CHf2In (space group R-3m)
functional: r²SCAN
average DOS within approximately ±0.4 eV of the Fermi level: 0.245 states/eV per atom

GeNb5RuSi (space group P-4m2), 2:2 superlattice
functional: r²SCAN
volume: 16.1 A^3/atom